Calculated properties

With DD-r²SCANH, we obtain for a neutral S vacancy (next to 4 Cd) in PbCd5S3Se3 (Cm) (36-atom cell) a computed maximum bandgap in the neighbourhood of the Fermi energy of 2.423 eV and a computed energy gap between occupied and unoccupied states of 2.423 eV.

With r²SCAN+D3(BJ), we obtain for a H_O center (site 3 of 3) in Ta₂O₅ (Cmmm) (with 10% hydrogen) a computed maximum bandgap in the neighbourhood of the Fermi energy of 2.933 eV and a computed energy gap between occupied and unoccupied states of 0.000 eV. Experimentally, undoped Ta2O5 (phase not stated) has a band gap of 4.1 eV (approximate value).

Calculations on Sn₃Ge₃Se₂Te₄ (P1) with rVV10 yield a computed maximum bandgap in the neighbourhood of the Fermi energy of 0.397 eV and a computed energy gap between occupied and unoccupied states of 0.397 eV.

With PBEsol0+SOC, we obtain for In substituting for Cu in chalcopyrite CuAlSe2 (I-42d) (1 in 10) a computed maximum bandgap in the neighbourhood of the Fermi energy of 1.800 eV and a computed energy gap between occupied and unoccupied states of 1.800 eV. As measured, undoped CuAlSe2 (chalcopyrite, I-42d) has a band gap of 2.7 eV (298 K).

Calculations on Na₂TiTeO₆ (R3̄) with DFT (PBEsol) yield a computed maximum bandgap in the neighbourhood of the Fermi energy of 1.958 eV and a computed energy gap between occupied and unoccupied states of 1.958 eV.

With r²SCAN+rVV10, we obtain for CdSbSe₂I (C2/m) a computed maximum bandgap in the neighbourhood of the Fermi energy of 1.419 eV and a computed energy gap between occupied and unoccupied states of 1.419 eV.

With r²SCAN+D4, we obtain for Cs2ThH2S4 (P-1) a computed maximum bandgap in the neighbourhood of the Fermi energy of 3.080 eV and a computed energy gap between occupied and unoccupied states of 3.080 eV.

With hybrid DFT (HSE06), we obtain for a neutral Ba interstitial in Ba6SSe3Te2 (C2/m) (36-atom cell) a computed maximum bandgap in the neighbourhood of the Fermi energy of 2.348 eV and a computed energy gap between occupied and unoccupied states of 0.000 eV.

Calculations on a neutral H interstitial in YCuS2 (P21/c) (32-atom cell) with DFT (r2SCAN) yield a computed maximum bandgap in the neighbourhood of the Fermi energy of 1.200 eV and a computed energy gap between occupied and unoccupied states of 0.235 eV.

With hybrid DFT (HSE06), we obtain for a S_P center (next to 1 Al and 3 Ga) in GaAl₂PAs₂ (P3m1) (substituted fraction x = 1/8) (remark: doubtful) a computed maximum bandgap in the neighbourhood of the Fermi energy of 1.269 eV.

With r²SCAN+rVV10, we obtain for a Ga_Pb center in PbB₂ZrO₆ (R3̄) (substituted fraction x = 1/7) a computed maximum bandgap in the neighbourhood of the Fermi energy of 2.192 eV and a computed energy gap between occupied and unoccupied states of 0.722 eV.

Calculations on a Cl_Br center in Fr₂ScTlBr₆ (Fm3̄m) (substituted fraction x = 1/24) with HISS yield a computed maximum bandgap in the neighbourhood of the Fermi energy of 5.009 eV and a computed energy gap between occupied and unoccupied states of 5.009 eV.

With DSH, we obtain for ordered Na₀.₅Li₀.₅YF₄ (Cmcm) a computed maximum bandgap in the neighbourhood of the Fermi energy of 13.30 eV and a computed energy gap between occupied and unoccupied states of 13.30 eV.

Calculations on a Ga_Mg center in CaMgTi₂O₆ (R3) (substituted fraction x = 1/4) with PBEsol+U yield a computed maximum bandgap in the neighbourhood of the Fermi energy of 3.645 eV and a computed energy gap between occupied and unoccupied states of 0.129 eV.

With hybrid DFT (HSE06), we obtain for an As_P center (site 2 of 2) in GaBP₂ (Pmc2₁) (substituted fraction x = 1/16) a computed maximum bandgap in the neighbourhood of the Fermi energy of 0.925 eV and a computed energy gap between occupied and unoccupied states of 0.925 eV.

Calculations on a Va_Hf⁰ center in HfGe₃O₈ (P2/m) (48-atom supercell) with r²SCAN+rVV10 (remark: doubtful: the moment doesn't fit the electron count, so bands are partly filled on this k-mesh) yield a computed maximum bandgap in the neighbourhood of the Fermi energy of 2.004 eV and a computed energy gap between occupied and unoccupied states of 0.000 eV.

With hybrid DFT (HSE06), we obtain for In₃Al₃PAs₅ (P1) a computed maximum bandgap in the neighbourhood of the Fermi energy of 1.544 eV and a computed energy gap between occupied and unoccupied states of 1.544 eV.

With DD-r²SCANH, we obtain for a Rh_Al center in rhombohedral LaAlO₃ (substituted fraction x = 1/8) a computed maximum bandgap in the neighbourhood of the Fermi energy of 5.571 eV and a computed energy gap between occupied and unoccupied states of 5.571 eV. Experiment gives undoped LaAlO3 (perovskite, R-3c) a band gap of 5.6 eV.

With evGW0@PBEsol, we obtain for scheelite LiYF₄ a computed maximum bandgap in the neighbourhood of the Fermi energy of 11.94 eV and a computed energy gap between occupied and unoccupied states of 11.94 eV. Experiment gives it an optical gap of 10.5 eV (host band transition energy).

Calculations on Hf₂TiN₂O₃ (Amm2) with r²SCAN+rVV10 yield a computed maximum bandgap in the neighbourhood of the Fermi energy of 2.326 eV and a computed energy gap between occupied and unoccupied states of 2.326 eV.

With r²SCAN-L, we obtain for a Te_Se⁰ center (site 1 of 4) in Cd₆SSe₄Te (Cm) (36-atom supercell) a computed maximum bandgap in the neighbourhood of the Fermi energy of 0.739 eV and a computed energy gap between occupied and unoccupied states of 0.739 eV.

With hybrid DFT (HSE06), we obtain for MgHgSn2As4 (I-4) a computed maximum bandgap in the neighbourhood of the Fermi energy of 0.396 eV and a computed energy gap between occupied and unoccupied states of 0.396 eV.

Calculations on In3Ga3As4Sb2 (Pm) with hybrid DFT (HSE06) yield a computed maximum bandgap in the neighbourhood of the Fermi energy of 0.240 eV and a computed energy gap between occupied and unoccupied states of 0.240 eV.

Calculations on a Va_S⁰ center in Al₂S₂Se (I4₁md) (40-atom supercell) with B3PW91 yield a computed maximum bandgap in the neighbourhood of the Fermi energy of 3.298 eV and a computed energy gap between occupied and unoccupied states of 3.298 eV.